lanthanum zirconium lead oxide La4ZrPb3O4 in I4mm, No. 107 by PBEsol → enthalpy of formation -2.1 eV/atom
intermetallic MgAgSn2 in P4/mmm, No. 123 by LDA (remark: doubtful: it includes the strain energy of another functional's geometry) → enthalpy of formation 0.0 eV/atom
Hf2Ru in I4/mmm by optB88-vdW (remark: doubtful: it includes the strain energy of another functional's geometry) → enthalpy of formation -0.5 eV/atom
Ga3B2NAs4 in R3m by optB86b-vdW (remark: doubtful: it includes the strain energy of another functional's geometry) → enthalpy of formation 0.0 eV/atom